Simulation summary

At the PBE0-D3(BJ) on r²SCAN+rVV10 geometries level, the reaction Si-C + NH3 → Si-NH2 + H-C of one molecule with one Si-C bond in hydrogenated amorphous silicon carbon nitride (SiCN:H) with 39 at.% H (model composition Si₃₆N₂₂C₂₈H₅₄) (at one 1.92 Å bond picked for a low transition state, with the attacked Si bonded to 2 N and 2 C, and the leaving C to 1 H and 3 Si at angles of 93°, 102° and 146° to the bond) (remark: the glass is a bond-switching model) shows a theoretical Γ-point band gap of the cell before the molecule is introduced of 5.49 eV, a theoretical Γ-point electronic gap of the cell in the initial state (molecule in place, not yet reacted) of 5.46 eV, a theoretical E_g(Γ) at the transition state of 4.99 eV and a theoretical HOMO–LUMO gap of the product cell at Γ of 5.46 eV.